Relaxed structures from a DFT study of Mg on Si's site at the Si core of the 90° Shockley partial in SiC (F-43m)

They can include metastable forms and reference structures, such as a clean host or a free molecule. Learned potentials proposed many of the starting structures, and made any amorphous part.

The defect in the dipole's cell (C288MgSi287, charge +1, net moment 1 μB), relaxed in r2SCAN:
576
Lattice="15.0888 -15.1411 0.0158 16.9147 15.1411 -0.0209 0 0 12.3218" pbc="T T T"
Si 17.467 -12.282 0.012
C 12.057 -10.419 0.013
C 17.4 -10.396 0.01
Si 13.838 -9.781 0.012
C 8.443 -7.888 0.019
C 13.824 -7.885 0.008
C 19.139 -7.867 0.005
Si 15.608 -7.256 0.007
Si 10.241 -7.249 0.009
C 15.643 -5.364 0.004
C 20.927 -5.375 0.006
Si 22.701 -4.781 0.021
Si 6.61 -4.701 0.015
Si 12.086 -4.724 0.004
Si 17.432 -4.734 0.002
C 22.754 -2.897 0.022
C 27.85 -2.915 0.007
C 6.551 -2.804 0.01
C 12.18 -2.824 0.002
Si 2.891 -2.198 0.011
Si 14.022 -2.207 0
C 2.643 -0.308 0.029
C 14.256 -0.314 0.002
Si 0.824 0.323 0.003
C 16.261 2.211 -0.005
C 27.272 2.156 0.006
Si 29.048 2.826 -0.005
C 18.147 4.733 -0.001
C 23.548 4.679 0.029
C 12.845 4.752 -0.001
Si 25.352 5.325 0.006
Si 14.619 5.373 -0.002
Si 19.947 5.354 0.004
C 9.342 7.249 -0.004
C 14.631 7.25 0.004
C 19.967 7.253 0.002
Si 11.105 7.857 0.018
Si 16.399 7.886 -0.002
Si 21.758 7.884 0.008
C 11.084 9.719 0.046
C 16.367 9.774 -0.005
C 21.739 9.789 -0.002
Si 12.83 10.357 0.005
Si 18.133 10.408 -0.007
C 18.044 12.3 -0.014
Si 14.476 12.908 -0.017
Si 23.543 2.754 0.065
Si 24.525 -2.321 0.169
C 25.059 -0.499 0.605
C 26.594 -0.493 1.316
C 13.06 -12.937 1.547
C 20.039 -10.367 1.536
Si 16.509 -9.771 1.549
C 16.493 -7.884 1.546
C 21.776 -7.873 1.541
Si 12.929 -7.259 1.549
Si 23.547 -7.286 1.549
Si 18.263 -7.249 1.545
C 12.964 -5.355 1.548
C 18.292 -5.367 1.542
Si 9.359 -4.674 1.522
Si 14.77 -4.734 1.544
Si 20.067 -4.749 1.544
C 20.148 -2.866 1.537
C 14.871 -2.839 1.543
C 9.387 -2.736 1.478
Si 11.277 -2.181 1.518
Si 16.691 -2.207 1.535
C 22.169 -0.38 1.487
C 11.549 -0.281 1.532
C 16.921 -0.32 1.52
Si 18.754 0.312 1.494
Si 30.183 0.311 1.511
Mg 8.451 0.419 1.479
Si 13.437 0.351 1.534
C 3.277 2.231 1.535
C 13.609 2.224 1.533
C 18.951 2.199 1.525
C 8.423 2.451 1.516
Si 20.79 2.803 1.531
Si 4.999 2.907 1.514
Si 10.15 2.943 1.547
Si 15.409 2.853 1.534
C 15.483 4.736 1.538
C 20.842 4.707 1.542
C 26.244 4.661 1.54
C 10.227 4.798 1.536
Si 6.703 5.413 1.515
Si 11.982 5.388 1.545
Si 17.269 5.368 1.538
C 17.289 7.259 1.54
Si 13.748 7.876 1.546
Si 19.072 7.89 1.54
C 13.718 9.752 1.547
C 19.047 9.788 1.536
Si 15.467 10.396 1.536
Si 20.829 10.427 1.537
C 15.38 12.282 1.524
Si 17.119 12.93 1.523
C 16.904 14.821 1.518
Si 14.82 -12.296 1.551
C 14.742 -10.407 1.55
Si 11.132 -9.81 1.554
C 11.131 -7.893 1.55
Si 7.544 -7.243 1.562
C 23.543 -5.44 1.558
C 7.549 -5.31 1.553
Si 25.294 -4.834 1.624
C 3.845 -2.81 1.557
Si 21.924 -2.27 1.551
Si 26.968 -2.328 1.554
Si 5.639 -2.162 1.568
C 5.415 -0.259 1.589
Si 3.502 0.353 1.55
Si 26.271 2.723 1.552
Si 22.652 5.323 1.568
C 11.991 7.248 1.555
C 22.666 7.247 1.551
C 25.266 -2.992 1.714
C 24.383 2.106 1.656
Si 23.92 0.232 1.868
C 29.287 -0.337 3.01
Si 21.337 0.269 3.015
Si 27.406 0.263 2.962
Si 7.589 2.99 3.034
C 15.726 -12.927 3.089
Si 17.472 -12.282 3.092
C 12.053 -10.427 3.09
C 17.4 -10.401 3.088
Si 13.836 -9.786 3.088
Si 19.153 -9.757 3.084
C 8.442 -7.893 3.099
C 13.824 -7.89 3.086
C 19.134 -7.886 3.084
Si 15.608 -7.258 3.085
Si 20.896 -7.265 3.083
Si 10.236 -7.244 3.088
C 15.645 -5.367 3.082
C 20.903 -5.41 3.084
C 10.254 -5.315 3.08
Si 22.67 -4.841 3.091
Si 6.652 -4.662 3.102
Si 12.074 -4.71 3.085
Si 17.431 -4.735 3.081
C 22.676 -3.016 3.087
C 27.854 -2.901 3.101
C 12.144 -2.8 3.082
C 17.531 -2.847 3.075
C 6.651 -2.694 3.108
Si 2.882 -2.201 3.089
Si 8.586 -2.158 3.096
Si 14.004 -2.2 3.079
Si 19.323 -2.222 3.073
C 2.658 -0.306 3.08
C 14.233 -0.31 3.077
C 19.539 -0.334 3.051
Si 0.838 0.325 3.067
Si 16.078 0.326 3.065
Si 10.803 0.377 3.125
C 10.997 2.247 3.076
C 16.265 2.211 3.068
C 21.653 2.156 3.094
C 27.247 2.161 3.064
C 5.837 2.349 3.085
Si 18.077 2.841 3.067
Si 29.037 2.815 3.061
Si 12.772 2.864 3.082
C 12.841 4.739 3.083
C 18.151 4.733 3.075
C 23.544 4.677 3.129
C 7.568 4.836 3.076
Si 25.352 5.32 3.088
Si 9.339 5.41 3.073
Si 14.614 5.367 3.082
Si 19.952 5.355 3.081
C 14.629 7.247 3.084
C 9.34 7.261 3.082
C 19.974 7.261 3.08
Si 11.109 7.854 3.1
Si 16.397 7.884 3.08
Si 21.77 7.896 3.087
C 11.094 9.704 3.128
C 16.365 9.772 3.076
C 21.763 9.821 3.079
Si 12.83 10.361 3.093
Si 18.13 10.407 3.074
C 18.039 12.298 3.065
Si 14.472 12.917 3.055
C 9.109 -0.381 3.248
Si 5.996 0.517 3.197
Si 23.532 2.754 3.185
Si 24.358 -2.345 3.266
C 23.843 -0.512 3.731
C 22.302 -0.5 4.402
Si 8.174 0.522 4.448
C 26.738 -0.38 4.547
C 13.045 -12.941 4.622
Si 14.813 -12.301 4.627
C 14.738 -10.412 4.629
C 20.031 -10.358 4.637
Si 11.151 -9.789 4.631
Si 16.505 -9.774 4.628
C 11.142 -7.882 4.626
C 16.489 -7.887 4.625
C 21.773 -7.861 4.63
Si 12.935 -7.254 4.624
Si 18.259 -7.252 4.623
Si 23.546 -7.274 4.638
Si 7.542 -7.249 4.641
C 12.969 -5.354 4.618
C 18.286 -5.373 4.622
C 23.545 -5.421 4.644
C 7.549 -5.32 4.641
Si 20.06 -4.761 4.622
Si 9.367 -4.702 4.646
Si 14.772 -4.732 4.619
C 20.133 -2.888 4.617
C 3.818 -2.831 4.628
C 14.875 -2.839 4.611
Si 21.906 -2.326 4.609
Si 26.963 -2.271 4.631
Si 5.59 -2.169 4.636
Si 16.691 -2.205 4.612
C 16.915 -0.317 4.602
Si 3.436 0.346 4.639
Si 13.431 0.343 4.64
Si 18.731 0.317 4.592
Si 30.161 0.308 4.569
C 3.262 2.232 4.624
C 13.629 2.223 4.616
C 18.938 2.205 4.611
C 8.43 2.338 4.593
Si 20.77 2.818 4.618
Si 26.341 2.802 4.637
Si 4.982 2.919 4.636
Si 10.191 2.925 4.614
Si 15.417 2.85 4.613
C 15.489 4.736 4.619
C 20.835 4.717 4.625
C 26.28 4.705 4.623
C 10.211 4.781 4.613
Si 22.645 5.334 4.649
Si 6.693 5.426 4.61
Si 11.982 5.38 4.627
Si 17.272 5.366 4.617
C 11.987 7.242 4.638
C 17.289 7.256 4.619
C 22.662 7.25 4.632
Si 13.749 7.872 4.626
Si 19.07 7.884 4.62
C 13.72 9.745 4.627
C 19.041 9.78 4.615
Si 15.467 10.398 4.615
Si 20.819 10.415 4.618
C 15.378 12.288 4.601
Si 17.119 12.931 4.602
C 16.904 14.824 4.58
Si 25.303 -4.821 4.683
C 25.281 -2.971 4.739
C 9.404 -2.792 4.667
Si 11.287 -2.164 4.652
C 5.22 -0.287 4.675
C 11.592 -0.272 4.682
C 24.558 2.14 4.741
Si 24.99 0.258 4.953
Si 21.509 0.261 6.044
Si 8.319 -2.166 6.13
Si 19.333 -2.217 6.148
C 7.78 -0.3 6.072
C 14.295 -0.316 6.149
C 19.623 -0.335 6.095
C 29.37 -0.34 6.125
Si 16.091 0.325 6.143
Si 27.572 0.262 6.081
C 21.685 2.158 6.135
Si 7.578 2.958 6.133
C 7.572 4.807 6.142
C 18.039 12.299 6.147
Si 14.477 12.908 6.143
C 15.713 -12.927 6.17
Si 17.458 -12.281 6.176
C 12.057 -10.421 6.172
C 17.395 -10.396 6.17
Si 13.838 -9.782 6.171
Si 19.144 -9.735 6.167
C 8.444 -7.892 6.181
C 13.825 -7.886 6.166
C 19.135 -7.863 6.165
Si 10.245 -7.26 6.172
Si 15.608 -7.255 6.165
Si 20.903 -7.239 6.166
C 10.279 -5.353 6.165
C 15.643 -5.363 6.161
C 20.925 -5.37 6.168
Si 22.7 -4.78 6.182
Si 6.601 -4.711 6.179
Si 12.091 -4.727 6.162
Si 17.431 -4.732 6.16
C 22.753 -2.895 6.183
C 27.851 -2.915 6.167
C 6.525 -2.817 6.178
C 12.196 -2.831 6.155
C 17.533 -2.842 6.154
Si 2.882 -2.2 6.175
Si 14.032 -2.201 6.156
C 2.638 -0.309 6.184
Si 0.821 0.323 6.16
Si 6.031 0.369 6.218
C 16.273 2.212 6.153
C 27.272 2.155 6.166
C 5.87 2.261 6.161
C 11.071 2.354 6.155
Si 18.076 2.844 6.151
Si 23.543 2.753 6.225
Si 29.048 2.825 6.155
Si 12.824 2.906 6.157
C 18.15 4.734 6.159
C 23.547 4.678 6.19
C 12.865 4.769 6.164
Si 25.352 5.322 6.167
Si 9.339 5.401 6.152
Si 14.629 5.383 6.161
Si 19.948 5.353 6.165
C 9.339 7.251 6.159
C 14.637 7.258 6.165
C 19.966 7.251 6.163
Si 11.104 7.859 6.18
Si 16.402 7.89 6.16
Si 21.755 7.88 6.17
C 11.084 9.72 6.207
C 16.367 9.776 6.157
C 21.732 9.783 6.161
Si 12.83 10.358 6.165
Si 18.131 10.408 6.155
Si 24.525 -2.321 6.33
Si 10.919 0.509 6.271
C 25.059 -0.498 6.767
Si 8.809 0.518 7.353
C 26.595 -0.493 7.476
C 9.417 -2.749 7.624
C 22.167 -0.379 7.647
C 8.448 2.328 7.643
C 13.058 -12.938 7.708
Si 14.818 -12.297 7.713
C 14.74 -10.408 7.711
C 20.026 -10.357 7.695
Si 11.134 -9.814 7.715
Si 16.506 -9.77 7.711
C 11.135 -7.901 7.712
C 16.491 -7.883 7.707
C 21.772 -7.868 7.702
Si 12.932 -7.263 7.709
Si 23.544 -7.284 7.712
Si 7.546 -7.242 7.723
Si 18.26 -7.246 7.706
C 12.97 -5.361 7.706
C 18.29 -5.364 7.703
C 23.542 -5.438 7.719
C 7.554 -5.307 7.713
Si 9.373 -4.681 7.677
Si 14.773 -4.734 7.703
Si 20.064 -4.745 7.706
C 20.145 -2.862 7.698
C 3.828 -2.819 7.721
C 14.88 -2.839 7.7
Si 21.923 -2.268 7.712
Si 26.969 -2.328 7.715
Si 5.608 -2.15 7.737
Si 11.338 -2.163 7.677
Si 16.696 -2.204 7.694
C 11.758 -0.302 7.719
C 16.934 -0.317 7.678
Si 3.473 0.345 7.732
Si 13.504 0.332 7.698
Si 18.759 0.313 7.654
Si 30.183 0.311 7.672
C 3.257 2.23 7.697
C 13.646 2.221 7.695
C 18.955 2.201 7.686
Si 26.271 2.722 7.713
Si 20.792 2.805 7.692
Si 4.972 2.917 7.686
Si 15.425 2.854 7.696
Si 10.198 2.959 7.685
C 15.493 4.738 7.7
C 20.844 4.708 7.703
C 26.245 4.66 7.702
C 10.218 4.803 7.7
Si 22.653 5.324 7.729
Si 6.689 5.42 7.677
Si 11.988 5.389 7.702
Si 17.274 5.37 7.699
C 11.989 7.248 7.716
C 22.668 7.248 7.712
C 17.29 7.26 7.701
Si 13.749 7.877 7.706
Si 19.072 7.889 7.702
C 13.717 9.752 7.709
C 19.043 9.785 7.698
Si 15.467 10.397 7.697
Si 20.823 10.425 7.699
C 15.378 12.282 7.685
Si 17.117 12.929 7.686
C 16.904 14.821 7.679
Si 25.293 -4.833 7.786
C 5.306 -0.263 7.782
C 24.383 2.106 7.817
C 25.265 -2.992 7.876
Si 23.919 0.233 8.028
C 9.13 -0.284 9.032
Si 27.407 0.263 9.124
Si 19.147 -9.752 9.247
C 13.825 -7.89 9.249
C 19.13 -7.881 9.245
Si 15.608 -7.257 9.247
Si 20.892 -7.262 9.243
Si 10.24 -7.246 9.247
C 15.645 -5.365 9.245
C 20.901 -5.407 9.245
C 10.264 -5.32 9.234
Si 12.085 -4.719 9.242
Si 17.431 -4.733 9.243
C 22.675 -3.015 9.248
C 12.172 -2.816 9.242
C 17.531 -2.845 9.239
Si 14.027 -2.2 9.24
Si 19.323 -2.22 9.237
Si 8.612 -2.112 9.191
C 19.539 -0.332 9.215
C 29.288 -0.337 9.172
Si 0.831 0.323 9.238
Si 16.109 0.325 9.235
Si 21.337 0.27 9.178
Si 10.881 0.352 9.208
C 11.016 2.24 9.213
C 16.278 2.213 9.235
C 27.247 2.161 9.226
C 5.816 2.363 9.227
Si 18.084 2.843 9.231
Si 29.037 2.815 9.223
Si 12.787 2.863 9.226
Si 7.567 2.969 9.184
C 12.844 4.738 9.24
C 18.155 4.736 9.238
C 7.574 4.819 9.205
Si 25.353 5.321 9.249
Si 9.336 5.411 9.233
Si 14.617 5.367 9.238
Si 19.955 5.357 9.243
C 14.629 7.246 9.244
C 9.337 7.261 9.243
C 19.977 7.263 9.241
Si 16.397 7.884 9.24
Si 21.773 7.901 9.247
C 16.364 9.771 9.238
C 21.768 9.827 9.238
Si 18.128 10.406 9.236
C 18.034 12.296 9.228
Si 14.471 12.916 9.217
C 15.719 -12.927 9.253
Si 17.466 -12.283 9.258
C 12.054 -10.428 9.253
C 17.396 -10.4 9.251
Si 13.836 -9.786 9.251
C 8.444 -7.892 9.26
Si 22.669 -4.839 9.252
Si 6.658 -4.645 9.257
C 27.853 -2.901 9.263
C 6.66 -2.671 9.254
Si 2.875 -2.2 9.255
C 2.635 -0.307 9.259
C 14.3 -0.313 9.25
Si 6.028 0.514 9.349
C 21.654 2.157 9.256
Si 23.532 2.755 9.347
C 23.545 4.678 9.29
Si 11.107 7.853 9.262
C 11.093 9.704 9.289
Si 12.83 10.361 9.255
Si 24.357 -2.345 9.427
C 23.843 -0.511 9.892
Si 8.14 0.524 10.349
C 22.302 -0.499 10.564
C 26.738 -0.381 10.708
Si 30.16 0.308 10.734
C 8.423 2.336 10.703
Si 10.164 2.914 10.73
C 16.899 14.823 10.749
C 13.044 -12.941 10.786
Si 14.813 -12.301 10.791
C 14.738 -10.411 10.793
C 20.031 -10.355 10.794
Si 11.151 -9.787 10.793
Si 16.505 -9.773 10.791
C 11.141 -7.879 10.789
C 16.489 -7.887 10.789
C 21.775 -7.866 10.781
Si 12.936 -7.254 10.788
Si 18.259 -7.252 10.786
Si 23.546 -7.275 10.799
Si 7.545 -7.24 10.8
C 12.97 -5.354 10.784
C 18.286 -5.373 10.785
C 23.545 -5.422 10.805
C 7.555 -5.307 10.796
Si 20.06 -4.761 10.784
Si 25.302 -4.822 10.844
Si 9.374 -4.684 10.783
Si 14.774 -4.733 10.784
C 20.133 -2.888 10.78
C 3.827 -2.827 10.786
C 9.429 -2.763 10.772
C 14.878 -2.84 10.783
Si 21.906 -2.326 10.771
Si 26.963 -2.271 10.792
Si 11.302 -2.19 10.791
Si 16.694 -2.205 10.78
Si 5.603 -2.147 10.793
C 5.214 -0.278 10.838
C 11.604 -0.296 10.789
C 16.923 -0.317 10.78
Si 3.449 0.342 10.808
Si 13.468 0.344 10.777
Si 18.735 0.317 10.763
C 3.264 2.232 10.785
C 13.621 2.222 10.776
C 18.94 2.206 10.776
Si 20.772 2.819 10.781
Si 26.342 2.803 10.799
Si 4.985 2.92 10.782
Si 15.418 2.852 10.773
C 15.487 4.735 10.779
C 20.836 4.719 10.788
C 26.281 4.707 10.784
C 10.211 4.772 10.766
Si 22.646 5.337 10.811
Si 6.697 5.418 10.758
Si 11.976 5.376 10.779
Si 17.272 5.367 10.778
C 11.986 7.238 10.797
C 17.289 7.256 10.78
C 22.665 7.256 10.793
Si 13.747 7.869 10.785
Si 19.071 7.886 10.781
C 13.719 9.742 10.788
C 19.043 9.781 10.775
Si 15.466 10.396 10.776
Si 20.823 10.422 10.776
C 15.377 12.286 10.764
Si 17.117 12.931 10.765
C 25.28 -2.971 10.9
C 24.558 2.14 10.902
Si 24.99 0.259 11.114
C 7.978 -0.336 11.963
Si 8.354 -2.145 12.231
Si 21.511 0.261 12.207
Si 27.571 0.262 12.243
C 15.719 -12.927 12.333
Si 19.152 -9.739 12.328
Si 20.907 -7.247 12.325
C 10.269 -5.333 12.322
C 17.534 -2.844 12.32
Si 19.335 -2.219 12.312
C 19.626 -0.337 12.261
C 29.368 -0.34 12.288
Si 16.079 0.324 12.313
Si 6.131 0.384 12.298
Si 10.995 0.495 12.297
C 21.686 2.158 12.297
C 5.889 2.264 12.302
C 10.997 2.303 12.303
Si 18.072 2.844 12.314
Si 12.796 2.892 12.312
Si 7.604 2.951 12.292
C 7.575 4.812 12.283
Si 9.341 5.395 12.311
